formula & space group & case & theory & remark & result \\
\hline
tetragonal AgH$_{4}$NS$_{4}$W & I-4 & - & HSE06+D3 & - & calculated bandgap 2.54 eV \\
orthorhombic Rb$_{2}$Sb$_{2}$Si & Ibam & under biaxial strain of +1% in the (010) plane & GGA-PBEsol & - & mean atomic volume 38.7 A^3/atom \\
tetragonal MoW$_{7}$ & P4/mmm & - & r²SCAN & - & average DOS within approximately ±0.2 eV of the Fermi level 0.440 states/eV per atom \\
Ti4Ru & R-3m & - & SevenNet-0 (machine-learned potential) & without LO-TO splitting & top zone-centre optical mode 180 1/cm \\